Simulation summary

We ran r2SCAN on magnesium monosulfide (MgS) in Pmmn and found that its average electron effective mass is 0.32 m_0.
We ran r2SCAN on Rb2Cd(SeO3)2 in R-3m and found that its average electron effective mass is 0.72 m_0.
We ran r2SCAN on Na2Hg(HF2)F4 in Pnnm and found that its average electron effective mass is 20.00 m_0.
We ran r2SCAN+rVV10 on Cs3DyEr2Te6 in C2/m and found that its average electron effective mass is 0.44 m_0.